Compound  Symmetry  Case  Functional  Remark  Result
orthorhombic GaAl₃W₈  Immm  -  r2SCAN meta-GGA  -  highest zone-center phonon frequency of the computed cell 350.6 1/cm; ΔE_mix vs. I4/mmm W₂Al and I4/mmm W₂Ga 0.061 meV atom⁻¹
orthorhombic titanium monotelluride  Pnma  -  DFT (PBEsol)  -  calculated density 7.073 g/cm³; mean NN distance 2.681 angstrom; unit cell dimension a 6.726 angstrom; unit cell dimension b 3.678 angstrom; length of lattice vector c 6.660 angstrom; mean distance between the titanium site and the 8 closest atoms 2.864 angstrom
tetragonal ZnRuNb₂  P4/mmm  -  DFT-LDA  -  density of electronic states g(E) within roughly 0.4 eV on either side of the Fermi level 0.754 states/eV per atom
hexagonal YHBrI  P6₃mc  pressure: 3 GPa  SCAN+rVV10  -  cell volume per atom 22.4 Å3/atom
rhombohedral Cu₃Se₂  R32  -  WC  -  density of electronic states g(E) within roughly 0.2 eV on either side of the Fermi level 0.833 states/eV per atom
tetragonal ZnZr₂Cd₂  I4/mmm  -  PET-MAD-S 1.6 (machine-learned potential)  -  Hill-averaged shear modulus G_H 32.43 GPa; modulus of elasticity (Hill average) 86.17 GPa; elastic tensor component C11 108.6 GPa; elastic tensor component C12 69.16 GPa; elastic tensor component C13 72.70 GPa; elastic tensor component C33 107.0 GPa
Al2Ge  P-3m1  -  DFT-LDA  -  cell volume per atom 18.5 Å3/atom
tetragonal In₂AuAgSe₄  I4̄  -  r2SCAN meta-GGA  -  calculated density 6.337 g/cm³; mean NN distance 2.621 angstrom; unit cell dimension a 6.108 angstrom; length of lattice vector c 11.95 angstrom; mean distance between the indium site and the 4 closest atoms 2.617 angstrom
GeSiO4  Cmmm  -  N12  -  cell volume per atom 8.4 Å3/atom
BaCaPd  P21/m  -  HSE06 hybrid DFT  -  B_0 18 GPa
rock-salt HfC  Fm-3m  -  r2SCAN meta-GGA  -  λ_e-ph 0.194; electron mean free path (EMFP) at 300 K 23.62 nm
tetragonal AlGa₂InP₄  P4̄m2  -  PBEsol+D3(BJ)  -  calculated minimum direct energy gap 1.399 eV
orthorhombic CdNa₂Br₄  Cmmm  -  PBEsol+D3(BJ)  -  softest optical mode frequency at q = 0 (negative if unstable) 48.04 1/cm; average ε_∞ 3.413; static refractive index n(0) averaged over directions 1.847
cubic antiperovskite Ca₃NSb  -  pressure: 4.5 GPa  GW (G₀W₀@PBE)  -  calculated bandgap 0.83 eV
MoN2  P-6m2  -2% biaxial strain in the (0001) plane  B1WC  -  calculated bandgap 1.84 eV
monoclinic BiMgSbF₈  Cm  -  HSE06+D3(BJ)  -  calculated bandgap 5.83 eV
MgHg2ZnSe4  R3m  -  HISS  -  elastic tensor component C13 38.16 GPa; elastic tensor component C33 96.42 GPa; elastic tensor component C44 17.11 GPa; Poisson's ratio (Voigt–Reuss–Hill average) 0.344; longitudinal sound speed in the polycrystalline material 3.623 km/s; transverse acoustic velocity v_T in polycrystalline form 1.765 km/s
Hf3VC4  Pmmm  on the lattice of Hf3TaC4  LAK  -  density of electronic states g(E) within roughly 0.2 eV on either side of the Fermi level 0.292 states/eV per atom
PdCuSc2  Fm-3m  on the lattice of PdCuAl2  DFT-LDA  -  density of electronic states g(E) within roughly 0.2 eV on either side of the Fermi level 0.670 states/eV per atom; mean magnitude of the group velocity on the Fermi surface 4.925 10⁵ m/s
tetragonal Pd₅CuV₂  I4/mmm  -  SevenNet-0 (machine-learned potential)  -  B_0 162 GPa
tetragonal GaCdZnNaO₄  I4̄  -  DFT (PBEsol)  doubtful  low-frequency dielectric constant 8.8
tetragonal ZrCdK₂O₄  I4̄  -  LAK  -  calculated minimum direct energy gap 3.624 eV
rhombohedral PtNi₃Sc₂  R3̄m  -  DFT (PBEsol)  -  B_0 172 GPa
tetragonal palladium(II) selenide  P4₂/mmc  pressure: 3 GPa  DFT (PBEsol)  -  density of electronic states g(E) within roughly 0.2 eV on either side of the Fermi level 0.301 states/eV per atom; mean magnitude of the group velocity on the Fermi surface 2.680 10⁵ m/s; direction-averaged Drude plasma frequency 1.672 eV; in-plane Drude plasma frequency 1.465 eV; unscreened plasma frequency along c 2.023 eV; orientation-averaged ρλ product 58.32 10⁻¹⁶ Ω m²